First-principles data

gas-phase dissociative electron attachment e⁻ + SiHEt → SiH⁻ + C2H5 / PBE0-D3(BJ)//ωB97X-D3(BJ) (remark: not checked against measurements) / thermodynamic energy threshold E_thr at 0 K: 1.53 eV
gas-phase reaction Al(C2H5)2(CH3O) → AlH(C2H5)2 + HCHO / PBE0-D3(BJ) (remark: not checked against measurements) / reaction enthalpy Δ_rH at T = 298 K: 230.9 kJ mol⁻¹ / entropy of reaction at 298 K and 1 bar: 152 J/(mol K)
amorphous InGaZnO4, Zn atom (bonded to 3 O; to 4 O without the defect; 2.11 Å from the defect) at an O vacancy (charge 0; the missing O was bonded to 2 Ga and 1 Zn; nearest metals Ga at 1.1 Å, Zn at 2.1 Å, Ga at 2.8 Å, Ga at 3.0 Å and Ga at 3.2 Å) / DFT (r2SCAN) (remark: such values missed their lab check; a learned potential made the glass) / C_Q(⁶⁷Zn): 54.5 MHz / electric field gradient asymmetry parameter: 0.39
hydrogen interstitial defect in amorphous In-Ga-Zn oxide of metal composition In:Ga:Zn = 2:1:1, realization no. 5 of the 171-atom cell, electron chemical potential at the CBM, atomic reference ½H2 / HISS (remark: a learned potential made the glass; the activation energy is too high, to judge by measurements) / ΔE_f(min) + ΔE_m(long-range) for charge state +1: 0.60 eV
conversion of surface-bound cyclo[C(C(C)(CH3))CHCC(CH2)CHCH] to cyclo[C(C(C)(CH3))CCC(CH2)CHCH] by O adatoms, with OH* as co-product, on Ru(0001) / optB88-vdW//rev-vdW-DF2 (remark: not checked against measurements) / energy of reaction with all species adsorbed separately: 0.87 eV
amorphous In-Ga-Zn-O (In:Ga:Zn = 1:1:2), Ga atom (bonded to 4 O at 1.80 to 1.92 Å) (the higher in coupling of 2 such), quenched structure 2, no defects / r2SCAN with semicore states (remark: such values missed their lab check; a learned potential made the glass) / ⁷¹Ga quadrupole coupling C_Q (eQV_zz/h): 25.3 MHz
Ti-Al compound TiAl in P4/mmm, interstitial F (F_i) diffusion, direction of maximum diffusivity [001], in F2 at 1 bar, extrapolated from infinite dilution, compound phases not considered / r2SCAN+rVV10 + harmonic transition-state theory on rescaled r2SCAN geometries and vibrations (remark: not checked against measurements; run without spin, though r2SCAN would give the crystal moments; beyond the dilute limit, so only a formal value) / log₁₀ of the permeability Φ (atoms m⁻¹ s⁻¹) at 100 °C: 37.5 / log₁₀ of the permeability Φ (atoms m⁻¹ s⁻¹) at 400 °C: 29.1 / log₁₀ of the permeability Φ (atoms m⁻¹ s⁻¹) at 800 °C: 25.2
silicon-doped HfO2, monoclinic P21/c polymorph, 6.25% cation-site doping, Hf30Si2O64 SQS supercell, one configuration, matched to the polar phase's (111) plane at 0% biaxial strain, own lowest-energy orientation / HSE06 on r2SCAN+rVV10 geometries (remark: not checked against measurements; the monoclinic phase is strongly distorted) / calculated E_gap (counting any defect levels): 6.14 eV
the gas-phase dissociation Hthd → (CH3)2CC(OH)CHC(O)C(CH3)3 + CH3, parent molecule: 2,2,6,6-tetramethyl-3,5-heptanedione (enol) / r2SCAN-D4//ωB97X-D3(BJ) (remark: not checked against measurements) / dissociation energy at 0 K: 2.71 eV
MgO in Fm-3m, F on O's site, charge +1, no free-carrier scattering, 1e20 defects/cm³ / HSE06 (partly with r2SCAN force constants) + T-matrix and Boltzmann transport (remark: the same calculation in r2SCAN missed its lab check on dopants that give free carriers; the defect's scattering is probably a little low) / mode-averaged phonon-defect scattering rate at 2 THz with only the interatomic force constants (IFCs) perturbed: 0.31 ns⁻¹ / mode-averaged phonon-defect scattering rate at 3 THz with only the interatomic force constants (IFCs) perturbed: 1.6 ns⁻¹ / mode-averaged phonon-defect scattering rate at 4 THz with only the interatomic force constants (IFCs) perturbed: 4.2 ns⁻¹ / mode-averaged phonon-defect scattering rate at 6 THz with only the interatomic force constants (IFCs) perturbed: 13 ns⁻¹ / mode-averaged phonon-defect scattering rate at 8 THz with only the interatomic force constants (IFCs) perturbed: 65 ns⁻¹ / mode-averaged phonon-defect scattering rate at 12 THz with only the interatomic force constants (IFCs) perturbed: 95 ns⁻¹
anatase TiO2, H_i, energetically preferred configuration in each charge state / DFT (r2SCAN) (remark: not checked against measurements) / relaxation volume of the defect with charge +1, electron chemical potential at the VBM: 2.8 Å³ / relaxation volume of the defect with charge +1, electron chemical potential at the CBM: 2.3 Å³ / slope of defect formation energy vs. (001) biaxial tensile strain, charge state +1, Fermi level at VBM: -24 meV/% / strain derivative of the defect formation energy for uniaxial stress along [100] (tensile strain positive), charge state +1, E_F at the VBM, minimum over defect orientations: -23 meV/% / maximum strain derivative of the defect formation energy over orientations, uniaxial tension along [100], charge state +1, Fermi level at the VBM: 3 meV/%
SiO2(101) (α-cristobalite, 4.9 NH2/nm²), band of the N-H stretch of NH bonded to Hf and Si (one mode per cell) at the reacting site after the step N-H* + HfCl4 → N-HfCl3* + HCl, lateral cell size 1.6 nm² / DFT (PBEsol) (remark: not checked against measurements; one of several forms of this termination; the product may have lower forms; rough, from few k-points) / IR intensity per cell summed over both in-plane directions: 31 km/mol
amorphous In-Ga-Zn-O (In:Ga:Zn = 1:3:2), Ga atom (bonded to 4 O; 3.97 Å from the defect) at interstitial H (charge -1; as H on metal; nearest metals Zn at 1.6 Å, Ga at 2.2 Å, Zn at 2.7 Å, Ga at 2.9 Å and In at 3.0 Å) / DFT (r2SCAN) (remark: such values missed their lab check; a learned potential made the glass; usually not the lowest form at this charge) / ⁷¹Ga quadrupole coupling C_Q (eQV_zz/h): -20.7 MHz / electric field gradient asymmetry parameter: 0.53
amorphous Si3N4 with 4.3 NH2 and 4.3 NH per nm², reaction N-H* + HfCl4 → N-HfCl3* + HCl at a full inhibitor layer of 2,2,6,6-tetramethyl-3,5-heptanedione (enol) (bound by Hthd + NH2* → C11H19O2* + NH3; 1.7 per nm²), less one molecule per cell,, 1.16 nm² cell / r2SCAN+rVV10 (remark: one patch of a glass that a learned potential made; the reference layer relaxed to a lower form; the slab has a lower form) / transition-state Bader charge of the reacting H atom: 0.32 e / transition-state Bader charge of the reacting Hf atom: 2.48 e / transition-state Bader charge of the reacting Cl atom: -0.35 e
alpha-Al2O3 in R-3c, In on Al's site, charge -1, spin 1/2, about C3 symmetry, nucleus: O with 3 Al at 1.80 to 1.90 Å and 1 In at 2.10 Å, 2.1 Å from the atom with the most spin, mean of 3 alike / r2SCAN on HSE06 geometries (remark: this charge is never the stable one; in a test radical the isotropic part was over 25% off the all-electron value) / ¹⁷O isotropic hyperfine coupling constant: -147 MHz / ¹⁷O dipolar hyperfine coupling T (A∥ = a_iso + 2T): -15.8 MHz
α-AlF3, H_i, chemical potentials referenced to the elemental phases / rev-vdW-DF2 with HSE06 band edges (remark: not checked against measurements) / defect formation enthalpy with the Fermi energy at midgap: 1.15 eV / favoured charge state with the Fermi energy at the middle of the band gap: 1 e